We ran transition-state theory on r2SCAN+rVV10 on the reaction [C4H9O3P]H* + Ru(EtCp)2 → [C4H9O3P]Ru(EtCp)* + EtCpH (Ru(EtCp)2 = bis(ethylcyclopentadienyl)ruthenium) at a full inhibitor layer of butylphosphonic acid (bound by BuPO3H2 + OH* → PC4H10O3* + H2O; 1.4 per nm²) on amorphous WO3 with 4.1 OH per nm² (a model of tungsten's native oxide) (1.46 nm² cell, gas at 10 Pa) (remark: not checked against measurements; its electronic state is in doubt; may be too low, as electrons probably enter the slab's coarsely sampled conduction band; one patch of a glass that a learned potential made; with estimated vibrations) and found that its log10 of the net rate per site in s⁻¹, ignoring competing reactions (150 °C) is -19.9, its log10 of the net rate per site in s⁻¹, ignoring competing reactions (250 °C) is -16.2 and its log10 of the net rate per site in s⁻¹, ignoring competing reactions (350 °C) is -13.8.
When hydrogen in an interstitial position complexed with a substitutional nitrogen impurity at the oxygen site in m-ZrO2 (charge -1, spin 1/2, on the O site with 3 Zr at a mean 2.09 Å, about C1 symmetry, nucleus: Zr with 6 O at 2.13 to 2.28 Å, 1 N at 2.17 Å and 1 H at 2.41 Å, with the most spin) is calculated with HSE06 (remark: not checked against measurements; this charge is never the stable one), the quadrupole coupling eQVzz/h of ⁹¹Zr is 23.8 MHz and the field-gradient asymmetry η is 0.64.
When loss of one O atom from adsorbed HCHO to the surface, forming CH2* and O*, on Si-terminated WSi2(112) in the tetragonal phase is calculated with r2SCAN+rVV10//rev-vdW-DF2 (remark: not checked against measurements; the surface itself rearranges), the reaction energy (each species adsorbed separately) is -1.07 eV.
We ran PBE0-D3(BJ)//ωB97X-D3(BJ) on gaseous Sn(acac) (name: (acetylacetonato)tin) (remark: not checked against measurements; a ground state's spin is unsure) and found that its adiabatic electron affinity is 0.54 eV and its anion vertical detachment energy is 0.92 eV.
We ran RPBE ΔSCF on r2SCAN+rVV10 geometries on a Mo atom (bonded to O and 4 Cl, and to O of the surface) of intact adsorbed MoOCl4 on Ru(0001)-p(2×2)-O (θ = 1/4, hcp sites) (surface coverage 0.99 nm⁻²) (remark: not checked against measurements; at best metastable, as a reacted form is lower; less sure for a transition metal in a compound) and found that its core-level Mo 3d5/2 binding-energy shift (relative to Mo bonded to O and 4 Cl in gaseous MoOCl4, after adding the adsorbate-free surface's work function) is -5.02 eV.
We ran vdW-DF2 on iPrNH2 adsorbed on bare Cu(111) (coverage 1.14 per nm², intact) and found that its shortest bond from adsorbate N to surface Cu is 2.22 Å.
We ran r2SCAN+rVV10 on the reaction O-H* + O-AlMeCl* → (O)2AlCl* + CH4 (later ligand exchange; following O-H* + AlMe2Cl → O-AlMeCl* + CH4; the grafted Al is bonded to one O and one OH of the surface) on amorphous SiO2 surface with an OH density of 4.1 nm⁻² (surface supercell of 1.45 nm²) (remark: this method missed its lab check on barriers; one patch of a glass that a learned potential made) and found that its activation barrier is 1.31 eV and its reverse barrier (from the adsorbed products) is 1.51 eV.
When the reaction AsH3(g) → AsH2* + H* (dissociative adsorption) at the two atoms of one dimer (bare As and bare As) on GaAs (001) (clean, c(4x4) beta reconstruction) (dimer at the centre of its block, simulation cell of 1.28 nm²) is calculated with r2SCAN+rVV10 (remark: not checked against measurements), the adsorption energy before reaction (negative if bound) is -0.27 eV.
We ran HISS on missing O atom near the interface of amorphous SiO2 with amorphous InGaZnO4, atomistic model 2 (5.4 Å into the amorphous SiO2 from interface 1, total charge 0, reaction: Si-Si + H2S → Si-SH + H-Si) (remark: one path at one site in one model; an end point may not be fully relaxed; not checked against measurements) and found that its energy of the initial state relative to the neutral site alone and H2S in the gas is 0.30 eV, its energy of the transition state relative to the neutral site alone and H2S in the gas is 2.72 eV and its energy of the final state relative to the neutral site alone and H2S in the gas is 0.78 eV.
We ran transition-state theory with Eckart tunneling on r2SCAN-D4//ωB97X-D3(BJ) on the gas-phase silylation NbF5 + SiH4 → Nb(SiH3)F4 + HF (remark: not checked against measurements) and found that its log10 of the rate constant in cm³ molecule⁻¹ s⁻¹ (100 °C, high-pressure limit) is -35.5, its log10 of the rate constant in cm³ molecule⁻¹ s⁻¹ (200 °C, high-pressure limit) is -30.7, its log10 of the rate constant in cm³ molecule⁻¹ s⁻¹ (300 °C, high-pressure limit) is -27.5 and its log10 of the rate constant in cm³ molecule⁻¹ s⁻¹ (400 °C, high-pressure limit) is -25.2.
When the aqueous equilibrium [Co(H2O)6]³⁺ + C2O4²⁻ ⇌ [Co(C2O4)(H2O)4]⁺ + 2 H2O (ligand, in any protonation state: oxalate) is calculated with ωB97M-V/C-PCM//B3LYP-D4 with no outer waters (remark: the same calculation in ωB97M-V/SMD missed its lab check), the log10 of the binding constant at 25 °C is 45.6.
We ran PBEsol on HSE06 geometries on a substitutional phosphorus impurity at the nitrogen site in wurtzite AlN (No. 186) (charge +1, spin 1/2, about C3v symmetry, nucleus: P with 4 Al at 2.22 to 2.42 Å, part of the defect and with the most spin) and found that its net spin on the atom (in its Voronoi cell) is 0.433 electrons.
We ran B3LYP-D4/C-PCM on the intermediate in the aqueous cleavage of the B-O bond of B(OH)F-OSi(OH)3 (a cluster model of borosilicate glass) by OH⁻ (3 further explicit waters, etchant at 1 mol/L, associative path; at this point: adduct) and found that its B-O distance (bond to the leaving group) is 1.459 Å.
We ran HSE06 on a substitutional zirconium impurity at the silicon site in β-Si3N4 (charge -1, spin 1/2, about Cs symmetry, nucleus: Si with 4 N at 1.67 to 1.76 Å, 2.93 Å from the atom with the most spin, mean of 2 alike) and found that its net spin on the atom (in its Voronoi cell) is 0.075 electrons, its net p spin on the atom (in its PAW sphere) is 0.009 electrons and its net d spin on the atom (in its PAW sphere) is 0.014 electrons.
We ran RPBE//rev-vdW-DF2 on the decomposition of surface-bound SiH3 to surface-bound SiH2 and hydrogen adatom on Mo(110) and found that its activation barrier from the adsorbed reactant is 0.10 eV.
We ran r2SCAN+rVV10//rev-vdW-DF2 on loss of the last ligand from Zn(N(CH3)2)* to form Zn* and N(CH3)2* on W(110) (remark: this method puts whole depositions too far uphill) and found that its reaction energy (each species adsorbed separately) is -0.48 eV.
When a freestanding 1.3-nm-diameter nanowire oriented along the [100] direction of Al3Sc (No. 221) (Al24Sc8 per period, 32 atoms in total) is calculated with r²SCAN (remark: not checked against measurements), the excess energy over the bulk crystal (0 K) is 0.546 eV/atom and the excess energy per nominal surface area (0 K) is 1.67 J/m².
When the gas-phase dissociation NbEtCl4⁻ → NbEtCl3 + Cl⁻ is calculated with ωB97M-V//ωB97X-D3(BJ) (remark: not checked against measurements), the dissociation energy at 0 K is 2.38 eV.
We ran HSE06 + transition-state theory with a kT/h prefactor on Si dangling bond back-bonded to two N and one O near the Si2N2O/Si(001) interface (3.4 Å into the amorphous Si2N2O from interface 2, total charge 0, reaction: Si-H + H′2 → Si-H′ + HH′) (remark: one path at one site in one model; not checked against measurements) and found that its log10 of the zero-point-corrected forward rate per second (at 125 °C) is -18.0, its log10 of the zero-point-corrected forward rate per second (at 400 °C) is -5.1, its log10 of the zero-point-corrected reverse rate per second (at 125 °C) is -18.0 and its log10 of the zero-point-corrected reverse rate per second (at 400 °C) is -5.2.
When an O atom (bonded to 1 In and 3 Zn; 3.66 Å from the defect) at an O vacancy holding one H (charge +1; as H on metal; the missing O was bonded to 1 In and 3 Zn; nearest metals Zn at 2.0 Å, Zn at 2.0 Å, In at 2.4 Å, Zn at 2.4 Å and Zn at 3.2 Å) in a-In-Zn-O (cation ratio In:Zn = 1:3) is calculated with HSE06 on r2SCAN geometries (remark: such values missed their lab check; a learned potential made the glass; the sign means little, as η is near 1), the quadrupole coupling C_Q of ¹⁷O is -1.38 MHz.
We ran r2SCAN+rVV10 + harmonic transition-state theory on rescaled r2SCAN geometries and vibrations on diffusion of interstitial fluorine in TiAl3 (No. 139) (direction of highest diffusivity, in the (001) plane, exposed to F2 at 1 bar, treated as a dilute solid solution with no compound precipitation) (remark: not checked against measurements; beyond the dilute limit, so only a formal value) and found that its log10 of the permeability in atoms/(m s) (100 °C) is 35.6, its log10 of the permeability in atoms/(m s) (400 °C) is 27.7 and its log10 of the permeability in atoms/(m s) (800 °C) is 24.1.
When a Ga atom (bonded to 5 O; to 4 O without the defect; 2.74 Å from the defect) at interstitial H (charge -1; as a hydroxyl; nearest metals Zn at 2.6 Å, In at 2.7 Å, Ga at 2.7 Å, Zn at 2.8 Å and Ga at 2.9 Å) in reduced-density amorphous InGaZnO4 (ρ = 4.75 g cm⁻³) is calculated with r²SCAN (remark: such values missed their lab check; a learned potential made the glass; metals trap two of the electrons, and in HSE06 such forms are almost never as stable as charge +1; includes a lasting rearrangement of the glass), the quadrupole coupling C_Q of ⁷¹Ga is -18.2 MHz and the field-gradient asymmetry η is 0.20.
When HfO2 in the tetragonal P42/nmc phase with 6.25% cerium substitution on the cation sublattice (Hf30Ce2O64 SQS supercell, one configuration, matched to the polar phase's (111) plane at 0% biaxial strain, own lowest-energy orientation) is calculated with r2SCAN+rVV10, the effective coordination number of Ce is 7.5, the mean bond length of Ce is 2.290 Å, the effective coordination number of Hf is 6.6, the mean bond length of Hf is 2.140 Å, the effective coordination number of O is 3.3 and the mean bond length of O is 2.149 Å.
We ran optB88-vdW//rev-vdW-DF2 on the CN adlayer on the Ni/Si-terminated NiSi(010) surface (b < a < c) (A = 1.16 nm²) (remark: not checked against measurements; the surface itself rearranges; may be far too high, as forms that rebuild the surface were set aside) and found that its mean formation energy per adsorbate (13.9 per nm², against CH4(g), NH3(g) and H2(g)) is 2.80 eV.